Computed values

La1 Sr3 Te4 [Cmmm] by r²SCAN+rVV10 -> Sr 4d projected DOS at the Fermi level (states/eV per Sr atom) 0.30, La 5d projected DOS at the Fermi level (states/eV per La atom) 1.13, La 4f projected DOS at the Fermi level (states/eV per La atom) 0.16, Te 5s projected DOS at the Fermi level (states/eV per Te atom) 0.002, Te 5p projected DOS at the Fermi level (states/eV per Te atom) 0.038
CaPdAu11 [C2/m] by r²SCAN -> small-sphere absorption in water over the 400–700 nm range 24 μm²/μm³, small-sphere absorption in water over the 700–1350 nm range 4.3 μm²/μm³
Bi3 Ge1 Pd4 Sr2 [P-4m2] by r²SCAN -> Bi 6s electron count per atom (filled states) 1.7, DOS-weighted average of E − EF over occupied Bi 6s states -11.35 eV, Bi 6p electron count per atom (filled states) 3.6, DOS-weighted average of E − EF over occupied Bi 6p states -3.05 eV
Au6 Ge2 Zn1 [C2/m] by r²SCAN -> principal component of the electric field gradient at the zinc site 4.52 ×10²¹ V/m², Zn-site field-gradient asymmetry parameter 0.25, magnitude of e²qQ/h at the Zn site 13.3 MHz, highest-frequency Zn NQR line 3.95 MHz, principal component of the electric field gradient at the germanium site -5.26 ×10²¹ V/m², Ge-site field-gradient asymmetry parameter 0.90
C8H13N2O5P [Pc] by r²SCAN+rVV10 -> calculated electronic band gap 3.5 eV
C6H8IN3O2 [P-1] by r²SCAN+rVV10 -> N 2p electron count per atom (filled states) 2.9, occupied N 2p band center relative to the valence band maximum -5.26 eV, I 5p electron count per atom (filled states) 5.0, occupied I 5p band center relative to the valence band maximum -0.95 eV
Bi3 Pr5 [P63/mcm] by r²SCAN+rVV10 -> nearest-neighbour Pr–Bi distance 3.23 Å, shortest Pr–Pr bond length 3.30 Å
Ag1 Ca1 F8 Li2 [C2/m] by r²SCAN shifted to the HSE06 gap -> zero-frequency electronic refractive index 1.80, optical dielectric constant 3.23, refractive index at 589 nm 2.02, static electronic birefringence 0.098, Δn at 589 nm 0.223, direct absorption onset at α = 1 μm⁻¹ 2.28 eV
K2 Pt1 S15 [Cc] by r²SCAN+rVV10 -> average QTAIM atomic volume of K 22.8 Å3, average QTAIM atomic volume of Pt 16.2 Å3, average QTAIM atomic volume of S 25.4 Å3
Co2 Ir1 O9 Sr3 [C2] by r²SCAN+U shifted to the HSE06 gap -> 589 nm refractive index along an indicatrix axis inclined at 40° to a 2.94, index of refraction for b-polarized light (589 nm) 3.09, refractive index at 589 nm at 40° to the c axis 3.17
Bi4 Mg3 Sr2 [Cmce] by HSE -> calculated electronic band gap 0.0 eV
Br3 Ce3 O6 Ta1 [P63/m] by r²SCAN+U -> Ce spin moment magnitude (with SOC) 0.64 μB, net spin moment μS from a spin-orbit calculation 1.96 μB per formula unit